DFT results

* (010)-oriented monoclinic Gd2Mo3O12 surface: band alignment (HSE06, as a correction to r²SCAN+U+rVV10) (remark: about 0.6 eV more on a face of like energy) HSE06 valence band offset (hole barrier) from GaAs at the most stable surface 3.43 eV
* (021)-oriented SrV2O5 surface in Pmmn: band alignment (HSE06, as a correction to r²SCAN+rVV10) (remark: about 1.3 eV less on a face of like energy) HSE06 valence band offset (hole barrier) from GaAs at the most stable surface 1.30 eV